{"compound": "Ru adatom on a free-standing 1T-SnS2 monolayer containing a single top-layer S vacancy", "method": "HSE06+rVV10 on r²SCAN+rVV10 geometries", "remark": "the same calculation in r2SCAN+rVV10 missed its lab check", "adsorption energy at the most stable site, relative to the isolated atom (positive = bound) [eV]": 6.28, "transition-state energy for penetration relative to the free atom [eV]": -3.32, "energy at the most stable site relative to an adatom on the pristine sheet [eV]": -2.13, "energy relative to an adatom on the pristine sheet at the transition state for passing through [eV]": 0.83}
{"compound": "Si", "space_group": "No. 227", "system": "Cl_i at the 30° Shockley partial, Burgers vector 1/6⟨112⟩, line along ⟨110⟩, glide plane (111), core structure: glide set, with its core atoms paired along the line, one defect per 15.4 Å of line", "method": "HSE06 on r²SCAN geometries", "remark": "not checked against measurements", "ground-state charge of the core-segregated defect with E_F at the middle of the band gap [e]": -1, "most stable charge state in the bulk with the Fermi level at mid-gap [e]": 1, "charge transition level ε(+1/-1) at the dislocation core, relative to the bulk VBM [eV]": 0.41, "(+1/0) transition level above the bulk valence band maximum for the defect in bulk material [eV]": 1.10}
{"compound": "Ru(EtCp)2 adsorbed on β-Si3N4(0001) with 6.0 OH and 6.0 NH per nm²", "system": "molecular adsorption, coverage 0.67 nm⁻²", "method": "r²SCAN+rVV10", "remark": "the surface is metastable, as it has a lower form", "surface preparation energy (distortion to the adsorption geometry) [eV]": 0.17, "adsorbate contribution to the deformation energy [eV]": 0.06, "ΔE_int of the deformed adsorbate and slab [eV]": -1.07, "dispersion component of the adsorption energy from the nonlocal correlation functional [eV]": -0.58}
{"compound": "ordered Hf0.5Zr0.5O2", "space_group": "No. 65", "system": "B_Zr", "method": "DD-RSH-CAM", "remark": "this method missed its lab check", "(3+/0) transition level above the valence band [eV]": 1.83, "(3+/0) transition level below the conduction band [eV]": 4.62, "(0/-) acceptor level above the valence band [eV]": 1.90, "(0/-) acceptor level below the conduction band [eV]": 4.56}
{"compound": "otherwise H-terminated 4H-SiC(11-20)", "system": "reaction SiHCl(g) → SiHCl* (addition to dangling bonds; one Si atom bonds to the bare site) at a bare Si atom, H on an adjacent C, 1.07 nm² surface cell", "method": "r²SCAN+rVV10", "remark": "this method missed its lab check on barriers; no saddle was found", "activation energy from the start of the reaction path [eV]": 0.00}
{"compound": "Ga-O bond cleavage by HCl in aqueous solution in Ga(OH)2(H2O)-OIn(OH)2(H2O) (a cluster model for In, Ga, Zn or Sn oxides such as IGZO or ITO)", "system": "3 additional explicit water molecules, 1 M preassociated etchant, incoming ligand binds to the metal first", "method": "ωB97M-V/C-PCM//B3LYP-D4", "remark": "this method missed its lab check; in ωB97M-V/SMD it lies below a neighboring minimum, so is no barrier from that side; includes the metal's uptake of water; the metal may hold too few waters; forms with a further bridge, which can be much lower, were left out", "ΔG_TS2 relative to the free reactants (Ga-O breaking, T = 25 °C) [kJ mol⁻¹]": -86.4}
{"compound": "amorphous In-Ga-Zn oxide (In:Ga:Zn = 10:1:1)", "system": "O atom (bonded to 2 In, 1 Ga and 1 Zn; 2.59 Å from the defect) at interstitial H (charge -1; as H on metal; nearest metals In at 1.9 Å, In at 2.0 Å, Ga at 2.8 Å, Ga at 3.0 Å and In at 3.1 Å)", "method": "r2SCAN", "remark": "such values missed their lab check; a learned potential made the glass; usually not the lowest form at this charge", "¹⁷O C_Q [MHz]": 3.38, "η (EFG)": 0.69}
{"compound": "elementary step CH3OH* + Cl* → CH3O* + HCl* on Co(0001)", "method": "rev-vdW-DF2", "remark": "not checked against measurements", "energy change of the surface reaction, each species adsorbed on its own [eV]": 1.03}
{"compound": "clean TiO2(110) (rutile)", "system": "etch step CF3I(g) → CF3 (on 1 O and 1 Ti) + I (on 1 Ti) (CF3I breaking its C-I bond), surface area of 1.15 nm² per cell", "method": "transition-state theory on r²SCAN+rVV10", "remark": "not checked against measurements; sensitive to the slab's thickness", "log10 of the rate per vacant site in s⁻¹ for barrier crossing from the gas phase, 1 Torr and 25 °C": -22.4, "log10 of the rate per vacant site in s⁻¹ for barrier crossing from the gas phase, 1 Torr and 250 °C": -12.1, "log10 of the rate per vacant site in s⁻¹ for barrier crossing from the gas phase, 1 Torr and 600 °C": -6.5, "log10 of the rate coefficient in s⁻¹ for crossing the activation barrier from the adsorbed state, 25 °C": -20.9, "log10 of the rate coefficient in s⁻¹ for crossing the activation barrier from the adsorbed state, 250 °C": -6.5, "log10 of the rate coefficient in s⁻¹ for crossing the activation barrier from the adsorbed state, 600 °C": 1.2}
{"compound": "OH-terminated α-cristobalite SiO2(101) bearing 4.9 single Si–OH groups per square nanometer", "system": "surface O atom (bonded to Si, and to W of the adsorbate; 0.1 Å above the adsorbate-free surface's top heavy atom) beside the adsorbed product of the step O-H* + WF6 → O-WF5* + HF, adsorbed at a surface density of 0.61 × 10¹⁴ per cm²", "method": "PBEsol ΔSCF on r²SCAN+rVV10 geometries", "remark": "its lab check passed, but had no case like this; the product may have lower forms", "O 1s XPS peak position on a binding-energy scale zeroed at the adsorbate-free surface's vacuum level and calibrated with one measured line [eV]": 538.58, "O 1s CLS relative to the substrate component [eV]": 0.64}
{"compound": "InGaZnO4", "space_group": "P2/m", "system": "Mg on Zn's site next to Zn on Ga's site, Ga and Zn ordered in rows, charge 0, spin 1/2, about C1 symmetry, nucleus: O with 1 Mg at 2.00 Å and 3 In at 2.17 to 2.18 Å, 2.85 Å from the atom with the most spin", "method": "r²SCAN on HSE06 geometries", "¹⁷O NQCC [MHz]": 1.90, "N↑ − N↓ in the atom's Voronoi cell [electrons]": 0.028}
{"compound": "clean (110) facet of Mo", "system": "reaction MoO2Cl2 → MoO2Cl* + Cl* at a full inhibitor layer of HCOOH (bound by HCOOH → CHO2* + ½ H2; 7.2 per nm²), at a gas pressure of 10 Pa, in a 1.54 nm² simulation cell", "method": "transition-state theory on rev-vdW-DF2//r²SCAN+rVV10", "remark": "not checked against measurements; the adsorbed precursor is ionized, so this holds only at about one per cell; the product can fall back, so it assumes a further step that takes 1 s; the top may be a constrained point on the way into the layer; with estimated vibrations", "log10(r_net / s⁻¹) per site at 250 °C, competing reactions neglected": -20.8, "log10(r_net / s⁻¹) per site at 400 °C, competing reactions neglected": -19.3, "log10(r_net / s⁻¹) per site at 550 °C, competing reactions neglected": -18.4}